Task: estimate the GGA-PBEsol result for diffusion of niobium in bulk copper (remark: the same calculation in r2SCAN missed its lab check).
Answer: energy of the substitutional Nb above the most stable state of Nb there 0.00 eV and energy of the pair of substitutional Nb and a vacancy on Cu sites above the most stable state of Nb there 1.19 eV